DFT-LDA gives Si<sub>Zn</sub> in Ti<sub>2</sub>ZnN MAX phase (site fraction 1/8) an electronic DOS in a window of about ±0.4 eV centered on the Fermi energy of 0.513 states/eV per atom.
DFT-LDA predicts that a neutral Ta vacancy in TaIr3Al2 (space group P4/mmm) (24-atom cell) has an electronic DOS in a window of about ±0.4 eV centered on the Fermi energy of 0.404 states/eV per atom.
DFT (PBEsol) gives Er<sub>Cd</sub> in rock salt CdSe (site fraction 1/16) a substitutional energy of -3.48 eV.
BLYP predicts that Mg<sub>3</sub>SeTe<sub>2</sub> (space group Cc, #9) has a theoretical direct band gap of 2.393 eV.
HSE06 hybrid DFT predicts that the (001) facet of scheelite-type ScVO<sub>4</sub> (7.9 Å thick film) has a surface energy γ of 0.52 J/m².
DFT (PBEsol) predicts that the (100) surface of LaNi9In2 (space group P4/mbm) (12.3 Å film) has an electronic DOS in a window of about ±0.2 eV centered on the Fermi energy of 1.258 states/eV per atom, a spin polarization near the Fermi level of -41.59 % and a maximum site-projected spin moment of 0.364 μB.
DFT (PBEsol) gives the (100) facet of BaMn<sub>2</sub>Bi<sub>2</sub> (space group I4/mmm, #139) (4.5 Å thick film) (remark: not the ground state) a surface energy γ of 0.65 J/m².
HSE06 hybrid DFT predicts that the (010) facet of In<sub>4</sub>GaTe<sub>3</sub>Se<sub>2</sub> (space group R3m, #160) (4.2 Å thick film) has a VBM depth below vacuum of 4.92 eV.
DFT (PBEsol) predicts that N<sub>O</sub> (site 1 of 2) in LiBC<sub>2</sub>O<sub>4</sub>F<sub>2</sub> (space group Cmcm, #63) (site fraction 1/16) has a theoretical highest occupied to lowest unoccupied eigenvalue gap of 1.738 eV.
PET-OMat-S (machine-learned potential) predicts that neutral Vac<sub>Rb</sub> (8-fold site) in Rb<sub>3</sub>PtH<sub>5</sub> (space group P4/mbm, #127) (36-atom supercell, referenced to the pure elements) has a formation enthalpy of 1.54 eV.
DFT (PBEsol) predicts that Mg3Cd3Hg9P2Te13 (space group Cm) (close pair) (remark: doubtful) has a pair interaction energy E<sub>int</sub> (negative values indicate attraction) of -0.167 eV.
HSE06 hybrid DFT predicts that Sb substituting for Bi (site 1 of 2) in Ni2InBi (space group P-6m2) (1 in 9) has an electronic DOS in a window of about ±0.4 eV centered on the Fermi energy of 0.395 states/eV per atom.
SOGGA11 predicts that Pb substituting for Sn in Pd2CuSn (space group P4/mmm) (1 in 8) (remark: doubtful: it includes the strain energy of another functional's geometry) has a substitutional energy of 0.86 eV.
DFT-LDA predicts that CrRu<sub>2</sub>Sn (space group Fm-3m, #225) (remark: not the ground state) has an average volume per atom of 14.2 Å³/atom.
DFT (PBEsol) predicts that the (100) facet of SrPd<sub>2</sub>Ge<sub>2</sub> (space group I4/mmm, #139) (4.4 Å thick film) has a surface energy γ of 1.01 J/m².
DFT (PBEsol) gives MgBe<sub>3</sub>Po<sub>4</sub> (space group P-43m, #215) a m<sub>e</sub>* of 0.09 m₀.